Calculated properties

Formula; Symmetry; System; Theory; Remark; Total magnetic moment per atom [μ_B/atom]
(111) L12 MnZn₃ surface; -; d_slab = 6.6 Å; DFT (PBE); not the ground state; 0.92
(010) O2 V1 surface; Pnma, #62; d_slab = 5.7 Å; PBE+U; -; 0.33
AgCrSeTe; R3m; (11-20) surface, 4.3 Å film; DFT (PBEsol); -; 0.75
B2 Co1 Fe3; Fmm2, #42; -; r2SCAN meta-GGA; -; 1.38
(001) α-Fe surface; -; d_slab = 8.5 Å; DFT (PBEsol); -; 2.65
TiVO4; P-421m; -; r2SCAN+D3(BJ)-ATM; -; 0.17
(001) Co1 Ni1 surface; Pmmn, #59; d_slab = 17.1 Å; DFT (PBEsol); -; 1.23
Co1 Na2 O4 Ru1; C2/m, #12; -; DFT (PBE); -; 0.60